Calculated properties

Formula & Space group & System & Theory & Remark & Result \\
\hline
hexagonal Al$_4$SiC$_4$ & - & B substitutional on Si, in the growth limit that most favours this defect & r²SCAN with HSE06 band edges & further charges may be stable & E$_{form}$ at the VBM (q = +1) 3.49 eV; E$_{form}$ at the VBM (q = 0) 3.04 eV; E$_{form}$ at the VBM (q = -1) 3.51 eV \\
Ca$_5$Zn$_2$In(101) surface & I4/mcm, no. 140 & outermost layer Ca, subsurface Zn & r²SCAN & - & work function 2.84 eV \\